Calculated properties

DFT-PBEsol gives tetragonal MoCoRhGa (P4/nmm) (SL with (m, n) = (1, 1)) a heat of formation of -0.23 eV/atom. DFT-r2SCAN predicts that Co2PtPdCuSi (P-4m2) (2 + 2 superlattice) has a magnetic moment of 0.50 Bohr magnetons per atom.